First-principles data

Crystal & Symmetry & Method & Remark & ω_max (no LO–TO splitting) [cm⁻¹] & Zero-point energy [eV atom⁻¹] & Molar vibrational entropy at 298 K (per mole of formula units) [J/(mol K)] \\
\hline
Hf3 Si2 & P4/mbm & rev-vdW-DF2 & - & 406 & 0.037 & 153.7 \\
P1 V2 & Pnma & rev-vdW-DF2 & - & 497 & 0.051 & 67.1 \\
Ni4N & Pm-3m & rev-vdW-DF2 & - & 646 & 0.044 & 156.3 \\
α-Ta5Si3 & - & rev-vdW-DF2 & - & 471 & 0.041 & 229.0 \\
V2B3 & Cmcm & rev-vdW-DF2 & - & 925 & 0.094 & 55.3 \\
WCl3 & R-3 & rev-vdW-DF2 & has imaginary modes; open d shells are described poorly without a U & 361 & 0.035 & 134.9 \\
Mo4 P3 & Pnma & rev-vdW-DF2 & - & 457 & 0.047 & 168.8 \\
Al2 Ti1 & I41/amd & rev-vdW-DF2 & - & 386 & 0.047 & 68.0 \\
Rh1 Si1 & Pnma & rev-vdW-DF2 & - & 421 & 0.045 & 50.7 \\
B-Nb2O5 & - & rev-vdW-DF2 & has imaginary modes & 950 & 0.069 & 130.4 \\
Ni3 Si2 & Cmcm & rev-vdW-DF2 & - & 436 & 0.043 & 132.6 \\
W17O47 & P2/m & rev-vdW-DF2 & its phonons are doubtful; open d shells are described poorly without a U & 992 & 0.071 & 1198 \\
rocksalt ZrN & Fm-3m & rev-vdW-DF2 & - & 500 & 0.061 & 39.2 \\
AlB2-type ScB2 & P6/mmm & rev-vdW-DF2 & - & 782 & 0.090 & 33.4 \\
Br2 Ti1 & P-3m1 & rev-vdW-DF2 & has imaginary modes; open d shells are described poorly without a U & 301 & 0.028 & 111.1 \\
Zr5Al4 & P63/mcm & rev-vdW-DF2 & - & 330 & 0.035 & 278.0 \\